## triclinic SiAsS (P-1)
ensemble Monte Carlo (on r²SCAN's valleys corrected by HSE06) results
remark: with couplings borrowed from higher states
electron drift velocity at 100 kV/cm: 0.61 10⁷ cm/s

## triclinic AgMgBe2AlTe5 (P1)
ensemble Monte Carlo (on r²SCAN's valleys corrected by HSE06) results
electron drift velocity at 100 kV/cm: 0.76 10⁷ cm/s

## orthorhombic Li2GeSe3 (Imm2), bands: hse06, direction: fastest, kelvin: 300, field: 100, length: 50
ensemble Monte Carlo (on r²SCAN's valleys corrected by HSE06) results
remark: with couplings borrowed from higher states
electron drift velocity at 100 kV/cm: 1.09 10⁷ cm/s
ensemble-averaged electron energy at a field strength of 100 kV/cm: 0.075 eV
average electron velocity over the first 50 nm at 100 kV/cm: 1.06 10⁷ cm/s
electron drift mobility in the field direction from Monte Carlo simulation: 160 cm2/V·s

## monoclinic ZnSiSe3 (Cm), bands: hse06, direction: fastest, kelvin: 300, field: 100, length: 50
ensemble Monte Carlo (on r²SCAN's valleys corrected by HSE06) results
remark: with couplings borrowed from higher states
electron drift velocity at 100 kV/cm: 1.39 10⁷ cm/s
ensemble-averaged electron energy at a field strength of 100 kV/cm: 0.107 eV
average electron velocity over the first 50 nm at 100 kV/cm: 1.36 10⁷ cm/s
electron drift mobility in the field direction from Monte Carlo simulation: 240 cm2/V·s

## tetragonal BeAl2Se4 (P-42m)
ensemble Monte Carlo (on r²SCAN's valleys corrected by HSE06) results
electron drift velocity at 100 kV/cm: 0.85 10⁷ cm/s